DFT results

Q: What does one-shot HSE06 on r²SCAN+rVV10 orbitals and geometries give for the 6-cation-layer rutile (P42/mnm) TiO₂(110) slab in vacuum (2×1 cell, bare, 1 Zr_Ti per 38 Å² cell, dopants in the middle layers) (remark: not checked against measurements)?
A: The solution energy (taking up monoclinic ZrO2 and giving off rutile TiO2) is 0.601 eV per Zr.

Task: estimate the transition-state theory with Eckart tunneling on PW6B95-D3(BJ)//ωB97X-D3(BJ) result for the gas-phase reaction between Si(CH₃)₄ and CH₃ yielding Si(CH₂)(CH₃)₃ and CH₄ by abstraction.
Answer: log10 of the high-pressure-limit rate constant (cm³ molecule⁻¹ s⁻¹) at 100 °C -16.8, log10 of the high-pressure-limit rate constant (cm³ molecule⁻¹ s⁻¹) at 200 °C -16.0, log10 of the high-pressure-limit rate constant (cm³ molecule⁻¹ s⁻¹) at 300 °C -15.3 and log10 of the high-pressure-limit rate constant (cm³ molecule⁻¹ s⁻¹) at 400 °C -14.8

Task: estimate the DD-PBE0 on HSE06 geometries result for Y on Al's site in wurtzite AlN (space group P63mc) (charge +1, spin 1/2, about Cs symmetry, nucleus: Al with 4 N at 1.85 to 1.91 Å, 1.91 Å from the atom with the most spin, mean of 2 alike).
Answer: e²qQ/h of ²⁷Al 7.84 MHz and ∫(ρ↑ − ρ↓) dV over the atom's Voronoi cell -0.006 electrons

Task: estimate the TASK on r²SCAN geometries result for 3C-SiC (F-43m) with Cd on 6.25% of the Si sites (3.0×10²¹ cm⁻³) (periodic array of neutral dopants, at the undoped r2SCAN lattice, no spin-orbit coupling) (remark: not checked against measurements; its carriers are neither clearly free nor bound; the valence band edge is ill-defined).
Answer: calculated average majority-spin in-gap impurity band energy relative to the VBM 0.12 eV, calculated lower edge of the majority-spin in-gap impurity band relative to the VBM -0.09 eV, calculated height of the majority-spin in-gap dopant band top above the VB edge 0.29 eV, proportion of majority-spin in-gap impurity band states occupied by electrons 100 %, Cd character of the majority-spin in-gap impurity band 15 % and weight on the first coordination shell of Cd of the majority-spin impurity band (IB) within the bandgap 38 %

Q: What does harmonic transition-state theory on r²SCAN+rVV10//rev-vdW-DF2 give for the reaction CoH(PF3)4* → CoH(PF3)3* + PF3* on Co/Si-terminated CoSi(100) precovered with 2.6 PF3 per nm² (1.56 nm² cell) (remark: the same calculation in rev-vdW-DF2 missed its lab check on clean surfaces' barriers; the energy of spin polarization is rev-vdW-DF2's; any barrier to entering the layer is left out; an earlier saddle may be higher; the slab's lower magnetic state isn't used; may be too fast, as any rise to the separated fragments isn't counted)?
A: The log10 of the reactive sticking coefficient at 300 °C, neglecting site blocking by the layer is 0.0.

Task: estimate the r2SCAN result for a substitutional Hf impurity at the Zn site in ordered Mg₀.₁₂₅Zn₀.₈₇₅Se (space group F4̄3m) (alloy with ordered site occupancy, 4b crystallographic site with 4 adjacent selenium atoms, 2.47 Å away on average) (remark: a lower state may be missing; the spin is unsure).
Answer: number of unpaired spins in charge state +2 0.0 and number of unpaired spins in charge state +1 1

Q: What does HSE06 ΔSCF on r²SCAN geometries give for an O atom (neighbours Ga at 1.84 Å (which has 4 O), Ga at 1.90 Å (5 O), Ga at 1.94 Å (4 O); 1.95 Å from the defect) at an O vacancy with one H 4.0 Å away (charge +1; as H on metal; the missing O was bonded to 3 Ga; the metals nearest to the vacant site are Ga at 1.7 Å, Ga at 2.1 Å, Ga at 2.4 Å, Ga at 3.0 Å and Ga at 3.4 Å) in non-crystalline Ga-Zn oxide of metal composition Ga:Zn = 5:1 (remark: not checked against measurements; a learned potential made the glass; includes a lasting rearrangement of the glass; without the cell's charged background, about 0.2 eV higher per unit of positive charge)?
A: The EB(O 1s) − ⟨EB(O 1s, defect-free film)⟩ is 0.29 eV.

Q: What does HISS give for a Si dangling bond (backed by three C) near the interface of nitrided SiO2 on the polar faces of 4H-SiC (0.7 Å into the 4H-SiC from interface 1, the Si face, (0001), of 4H-SiC against nitrided SiO2, total charge 0, reaction: Si-F + H2O → Si-OH + HF) (remark: one path at one site in one model; an end point may not be fully relaxed; the path dips below its start; not checked against measurements)?
A: The E(initial) w.r.t. isolated passivated site (q = 0) + gas-phase H₂O is 0.51 eV.